ordered Hf0.25Zr0.75O2 (I-42m) was studied in PBE0, of the electrons alone, at long wavelengths, where its linear birefringence equals 0.101 and its refractive index (RI) equals 2.155.